At the PBEsol level, hexagonal Re-Ir compound ReIr3 (space group #194) shows a formation energy of -0.15 eV per atom.

At the r²SCAN level, cubic Sc-Pt-Rh-In compound ScPtRhIn (space group #216) shows a formation energy of -0.95 eV per atom.

According to MACE-MPA-0 (machine-learned potential), orthorhombic BaSiN2 (space group #64) has a formation energy of -1.19 eV per atom.

At the LDA level, rhombohedral titanium tantalum carbide Ti3TaC2 (space group #166) shows a formation energy of -0.70 eV per atom.

According to PBEsol, orthorhombic Si5C3Sn2 (space group #44) has a formation energy of 0.17 eV per atom.

At the LDA level, orthorhombic cadmium mercury zinc telluride CdHgZn3Te5 (space group #44) shows a formation energy of -0.35 eV per atom.

At the PET-OMAD-S (machine-learned potential) level, rhombohedral molybdenum carbide Mo2C (space group #166) shows a formation energy of -0.14 eV per atom. Experiment gives Mo2C (phase not stated) a formation enthalpy of -11 kcal/mol, or -0.159 eV/atom (298 K, combustion calorimetry).

According to AM05, rhombohedral lutetium scandium selenide LuScSe2 (space group #166) (remark: doubtful: it includes the strain energy of another functional's geometry) has a formation energy of -1.64 eV per atom.

At the r²SCAN level, hexagonal Pt-Au-Ag compound PtAuAg2 (space group #187) shows a formation energy of -0.06 eV per atom.

According to r2SCAN+D3(BJ), tetragonal indium aluminum antimonide InAl4Sb5 (space group #119) has a formation energy of -0.22 eV per atom.

At the HSE06 level, Hg2Zn3S3Se2 (space group R3m) (remark: doubtful: it includes the strain energy of another functional's geometry) shows a formation energy of -0.60 eV per atom.

According to PBEsol, orthorhombic Zr-Ru-Cu compound Zr4RuCu (space group #65) has a formation energy of -0.27 eV per atom.

According to PBEsol, cubic calcium thorium fluoride CaThF6 (space group #225) has a formation energy of -4.00 eV per atom.

According to optB88-vdW, orthorhombic La-Au-Zn-Sn compound LaAuZn2Sn (space group #44) (remark: doubtful: it includes the strain energy of another functional's geometry) has a formation energy of -0.49 eV per atom.

At the SCAN level, tetragonal lanthanum ruthenium silicide LaRuSi (space group #129) (remark: doubtful: it includes the strain energy of another functional's geometry) shows a formation energy of -0.85 eV per atom.

At the PET-MAD-S 1.6 (machine-learned potential) level, Sn2SSe (space group Pmn21) (remark: doubtful: it includes the strain energy of another functional's geometry) shows a formation energy of -0.47 eV per atom.